DFT results

Within r2SCAN+rVV10, Bi(0001) on a SrO(001) (rock salt structure) substrate (remark: this method failed a lab check: a work of adhesion's change between two substrates) is found to have an ideal work of separation (W_sep) of 0.39 J/m² and a Wad (capped at 2γ_metal) of 0.39 J/m².
marcasite-type CuSe₂(101) on a chalcopyrite MgGeAs₂(001) substrate was studied in r2SCAN+rVV10 (remark: this method failed a lab check: work of separation), where its separation work equals 1.31 J/m².
Within r2SCAN+rVV10, wurtz-stannite Cu₂MgSiS₄(010) on a scheelite-type CaZnF₄(101) substrate is found to have a separation work of 0.55 J/m², a shortest interfacial contact distance of 1.89 angstrom and an interface dipole of -0.18 eV.
Within r2SCAN+rVV10, Fd-3m LaMg2(100) on Fm-3m MgO(100) (remark: this method failed a lab check: work of separation) is found to have a separation work of 0.63 J/m².